BiCuW<sub>2</sub>O<sub>8</sub> [P-1], nitrogen replacing oxygen, site 2i at 0.46 0.3 0.52 by DFT-HSE06 (remark: further charges may be stable) → transition level above valence band (0/-1) 0.59 eV, transition level below conduction band (0/-1) 1.76 eV
SrMgSi [Pnma], Si vacancy by r²SCAN with HSE06 band edges (remark: further charges may be stable) → transition level above valence band (+2/+1) 0.20 eV, transition level below conduction band (+2/+1) 0.16 eV
KTP-type KGeO(PO<sub>4</sub>), carbon replacing oxygen, site 4a at 0.11 0.81 0.53 by DFT-HSE06 → transition level above valence band (+2/+1) 2.09 eV, transition level below conduction band (+2/+1) 3.55 eV, transition level above valence band (-1/-2) 4.91 eV, transition level below conduction band (-1/-2) 0.73 eV
α-quartz SiO2 [P3221], C on O's site by DFT-r2SCAN → transition level above valence band (+2/0) 0.99 eV, transition level above valence band (0/-1) 4.23 eV, transition level above valence band (-1/-2) 4.89 eV
InGaZnO<sub>4</sub> [P2/m], aluminum replacing gallium neighboring a gallium monovacancy, an ordered alloy by PBE0 (remark: the host may rearrange around Al_Ga–v_Ga(0); Al_Ga–v_Ga can rearrange into a lower defect) → transition level above valence band (0/-2) 2.01 eV
Ag<sub>2</sub>BeGeS<sub>4</sub> [I-4], germanium monovacancy by DFT-HSE06 (remark: further charges may be stable) → transition level above valence band (+2/0) 0.97 eV, transition level below conduction band (+2/0) 1.69 eV, transition level above valence band (0/-2) 1.69 eV, transition level below conduction band (0/-2) 0.97 eV, transition level above valence band (-2/-4) 2.53 eV, transition level below conduction band (-2/-4) 0.13 eV
Sc<sub>2</sub>Se<sub>3</sub> [Fddd], nitrogen replacing selenium, site 16e at 0.37 0.12 0.12 by r²SCAN with HSE06 band edges → transition level above valence band (0/-1) 0.01 eV, transition level below conduction band (0/-1) 1.44 eV
CaBi<sub>6</sub>V<sub>4</sub>O<sub>20</sub> [P-1], lithium replacing calcium by r²SCAN with HSE06 band edges (remark: further charges may be stable) → transition level above valence band (+1/-1) 0.48 eV, transition level below conduction band (+1/-1) 3.50 eV
rutile SnO2 [P42/mnm], Ta on Sn's site next to a vacancy of Sn by PBE0 (remark: the host may rearrange around Ta_Sn–v_Sn(0); Ta_Sn–v_Sn can rearrange into a lower defect) → transition level above valence band (0/-2) 2.30 eV
BaMgAsF [P4/nmm], antisite barium on the magnesium sublattice by r²SCAN with HSE06 band edges → transition level above valence band (+1/0) 0.31 eV, transition level below conduction band (+1/0) 1.89 eV
Rb<sub>2</sub>NaHoF<sub>6</sub> [I4/m], oxygen replacing fluorine, site 4e at 0 0 0.26 by r²SCAN with HSE06 band edges (remark: 4f levels left out) → transition level above valence band (+2/+1) 0.74 eV, transition level below conduction band (+2/+1) 8.15 eV, transition level above valence band (+1/0) 2.04 eV, transition level below conduction band (+1/0) 6.85 eV, transition level above valence band (0/-1) 4.71 eV, transition level below conduction band (0/-1) 4.18 eV
TlI-type SnS, phosphorus replacing sulfur by DFT-HSE06 (remark: By its imaginary polar vibration the perfect crystal would distort at 0 K, and these numbers are for the undistorted form) → transition level above valence band (0/-1) 0.00 eV, transition level below conduction band (0/-1) 0.57 eV